First-principles data

At the r2SCAN meta-GGA level, CuIrSc2 [Fm-3m] shows a C44 of 62.51 GPa, a VRH Poisson's ratio of 0.338, a v_L (polycrystal) of 4.836 km/s, a polycrystalline transverse sound velocity of 2.392 km/s and a Debye temperature from elastic constants of 312.6 K. According to HSE06 hybrid DFT, GaFeCr2N [P4/mmm] (remark: doubtful) has a C44 of 59.88 GPa, a VRH Poisson's ratio of 0.253, a v_L (polycrystal) of 5.903 km/s, a polycrystalline transverse sound velocity of 3.393 km/s and a Debye temperature from elastic constants of 473.3 K. According to PET-OMat-S (machine-learned potential), GaHgZr2 [P4/mmm] has a C44 of 70.11 GPa, a VRH Poisson's ratio of 0.333, a v_L (polycrystal) of 4.022 km/s, a polycrystalline transverse sound velocity of 2.011 km/s and a Debye temperature from elastic constants of 246.9 K. At the DFT-LDA level, MgPo [F-43m] shows a C44 of 13.48 GPa, a VRH Poisson's ratio of 0.374, a v_L (polycrystal) of 2.892 km/s, a polycrystalline transverse sound velocity of 1.299 km/s and a Debye temperature from elastic constants of 132.2 K.